Computed values

| crystal | space group | theory | cell volume per atom [Å³ per atom] |
|---|---|---|---|
| ZnZr2 | I4/mmm | LDA | 19 |
| Ta2ZrSi6 | C222 | PBE | 15 |